Simulation summary

| Compound | Space group | Case | Theory | Result | observed |
|---|---|---|---|---|---|
| Mo | - | (110) film, about 9 Å thick, with Ti for the outermost Mo | LDA | work function 4.76 eV | - |
| Cu (copper) | #225 | (110) facet, 3.8 Å film | EAM (force field) | surface energy 1.50 J/m² | Cu (Fm-3m): mean surface energy = 1.73 J/m² (at high temperature, zero creep) |
| ordered Al0.5Ga0.5InO3 | #146 | - | MACE-MPA-0 (machine-learned potential) | shear modulus (Hill average) 81.32 GPa; Young's modulus (Hill average) 210.1 GPa; highest zone-centre vibration of the computed cell 628.1 cm⁻¹; energy of mixing from AlInO3 and GaInO3 in the R3c structure 2.117 meV/atom; Poisson's ratio (Hill average) 0.291; longitudinal speed of sound in a polycrystal 6.582 km/s | - |
| wurtzite zinc selenide | #186 | (10-10) facet, 3.5 Å film | HSE06@PBE | calculated band gap 3.30 eV | bulk ZnSe (wurtzite, P63mc): band gap = 2.8 eV (300 K, direct) |